First-principles data

According to r²SCAN+rVV10, C13H17BCl2N2 (Cc) has a formation energy per atom of -0.18 eV atom⁻¹.
At the r²SCAN+rVV10 level, S (C2221) shows a band-gap shift per unit pressure of -15.2 meV/GPa, a calculated band-gap deformation potential dE_g/d ln V of 0.17 eV, a calculated slope of the minimum direct gap vs. ln(V/V_0) of -0.64 eV and an incompressibility K of 10.9 GPa. In experiments on S (orthorhombic, Fddd), the pressure slope of the gap is -74 meV/GPa (298 K, indirect gap, up to 25 GPa, optical absorption) and the bulk modulus is 7.7 GPa.
At the r²SCAN level, InAu3La4 (Pmm2, #25) shows an average La Bader charge of 1.43 e, an average Au Bader charge of -1.54 e and an average In Bader charge of -1.10 e.
According to r²SCAN shifted to the HSE06 gap, ScAgSrSe3 (Pnma, #62) has a calculated optical absorption onset relative to E_g of 0.50 eV, an absorption threshold for vertical transitions at α = 10 μm⁻¹ of 2.85 eV, a 589 nm absorption coefficient due to k-conserving transitions of 0.83 per μm and an ideal solar cell efficiency for a 0.5 μm thick absorber with direct absorption only of 17.4 %.
At the r²SCAN level, Sr5Ca24 (I-43m) shows a formation energy per atom of 0.03 eV atom⁻¹.
According to r²SCAN, ScYSe2 (R-3m, #166) has an Im ε_inter at ħω = 3 eV of 0.90 and an Im ε_inter at ħω = 5 eV of 7.1.
At the r²SCAN+U+rVV10 level, AcMnRbBr6 (P-31c, #163) shows an energy above the convex hull of 96 meV/atom, a density of 4.12 g/cc and a formation energy per atom including spin-orbit coupling of -1.844 eV atom⁻¹.
At the r²SCAN level, sodium tetratellurite (P-1, #2) shows a m_e* at 25° from the (100) plane normal of 1.0 mₑ, an electron effective mass m_e* (22° off the b-axis) of 1.2 mₑ and a m_e* at 14° from [1−1−1] of 2.3 mₑ.